## SiGe2P4 (space group P21/m, monoclinic)
optB86b-vdW results
remark: doubtful: it includes the strain energy of another functional's geometry
alloy formation enthalpy from the P63/m parent compounds Si3P4 and Ge3P4: 6.624 meV/atom